First-principles data

compound  symmetry  system  theory  remark  result
Si dangling bond (backed by two C and one N) with an added F near the nitrided SiO2/4H-SiC(11-20) interface  -  0.7 Å into the 4H-SiC from interface 1  r²SCAN  one site in one model; shallow levels aren't counted; a lower structure may be missing  energetically favored charge state across the whole 4H-SiC bandgap 0.00 e
wurtzite ZnO  P63mc  interstitial Pt, in the lowest form on its migration path  HSE  a rival form or path lies close; the supercell may bias an open shell's anisotropy; not checked against measurements  lowest principal value of the defect elastic dipole, q = +1, Fermi energy at the valence-band maximum (expansion positive) 17.0 eV; middle principal elastic dipole moment at charge +1, Fermi level at VBM (sign convention: positive expands the crystal) 18.8 eV; maximum eigenvalue of the elastic dipole tensor Pij for q = +1 and EF = E_VBM (positive = expansive) 26.1 eV
alpha-quartz SiO2  P3221  B on Si's site next to interstitial Na, charge -1, spin 1/2, about C1 symmetry, nucleus: O with 2 Si at 1.60 to 1.66 Å, 1.66 Å from the atom with the most spin  HSE  this charge is never the stable one  spin-up minus spin-down p occupation in the atom's PAW sphere 0.010 electrons
gaseous Mn(CO)2(NH3)  -  name: amminedicarbonylmanganese  ωB97M-V//ωB97X-D3(BJ)  not checked against measurements; spin-contaminated; a ground state's spin is unsure  adiabatic electron affinity 0.27 eV
cubic Ir  Fm-3m  atomic H_ads on the (111) face, unreconstructed, with the B step (close-packed, with a triangular microfacet), on the vicinal (332) surface with terraces 12.5 Å wide, one H per 8.1 Å of step, with H at the step, in an fcc hollow, bonded to 2 Ir of the terrace and 1 Ir of the step's foot  GGA-PBEsol  -  height h above the ideal (unrelaxed) step edge -1.19 Å; Δx from the unrelaxed step edge (+x towards the lower terrace) 2.47 Å; minimum H-Ir distance 1.88 Å
intermediate in the aqueous cleavage of the Si-C bond of SiH-CH2 at a corner of the cage Si4(CH2)6, whose other corners bear H (a cluster model of SiC) by F⁻  -  3 further explicit waters, etchant at 1 mol/L, associative path; at this point: adduct  ωB97M-V/SMD//B3LYP-D4  -  Wiberg bond index (WBI) for the Si-C bond to the departing group 0.66; partial charge on the central Si from IAO population analysis 1.30 e; intrinsic atomic orbital (IAO) charge of the departing carbon -1.09 e; Wiberg bond index of the newly formed Si–F bond 0.32
bare amorphous InGaZnO4  -  band of the antisymmetric C-H stretch of CH3 bonded to Al (2 modes per cell) at the reacting site after the step AlMe2* → AlMe* + Me* (earlier: AlMe3 monomer dissociates at its bond to Me), 1.2 nm² cell  rev-vdW-DF2  one small patch, and a learned potential made the glass; the product may have lower forms  average bond length for the stretching mode 1.103 Å
trigonal W2C  P-31m  vacancy-mediated migration of gold, on W's site, paired with a vacancy of W  PBEsol on r2SCAN geometries  not checked against measurements; activation energies built on it missed their lab check  Em along [001] 3.23 eV; upper bound on the 3D migration barrier 3.36 eV; highest transition-state energy among the impurity hops, referenced to the ground-state impurity–vacancy complex 2.54 eV